First-principles data

Ca3N2 [P-3m1]; r²SCAN shifted to the HSE06 gap; refractive index at long wavelengths 2.33; electronic permittivity 5.44; refractive index at 589 nm 2.52; birefringence at long wavelengths 0.027; birefringence at 589 nm 0.041; Abbe number 8.2
Cs3 Dy1 Nd2 O6 [C2/m, monoclinic]; r²SCAN shifted to the HSE06 gap; refractive index at long wavelengths 1.92; electronic permittivity 3.68; refractive index at 589 nm 1.96; birefringence at long wavelengths 0.063; birefringence at 589 nm 0.066; Abbe number 34